Calculated properties

Q: What does r2SCAN molecular dynamics give for the recoil ejection of Ti from the surface of fluorinated anatase TiO2(001), with 4.7 terminal F per nm² (kick along the outward normal to the Ti atom, which has 5 Ti-O bonds to the surface and lies 1.67 Å below the highest atom, 1.28 nm² cell at 0 K, one trajectory after a recoil of 15.93 eV, the departing fragment being the kicked atoms with any ligands that hung on them, less any that have broken away)?
A: The E_⊥ of the departing fragment at 88.8 fs is 1.51 eV, the E_⊥ of the departing fragment at 121.8 fs is 1.08 eV and the E_⊥ of the departing fragment at 151.75 fs is 0.88 eV.

Q: What does LAK on r2SCAN geometries give for a Ga atom (neighbours O at 1.91, 1.93, 2.05, 2.10 and 2.12 Å; H at 1.76 Å; nearest metal Ga at 2.99 Å; 1.76 Å from the defect) at an O vacancy with one H 3.6 Å away (charge -1; as H on metal; the missing O was bonded to 2 In and 1 Ga; the metals nearest to the vacant site are Zn at 1.5 Å, In at 1.9 Å, Zn at 2.1 Å, Zn at 2.6 Å and Ga at 3.0 Å) in amorphous InGaZnO4 (cooled at 270 K/ps) (remark: such values missed their lab check; a learned potential made the glass; metals trap two of the electrons, and in HSE06 such forms are almost never as stable as charge +1; includes a lasting rearrangement of the glass)?
A: The ⁷¹Ga quadrupole coupling C_Q (eQV_zz/h) is 17.4 MHz and the quadrupolar asymmetry parameter η_Q is 0.53.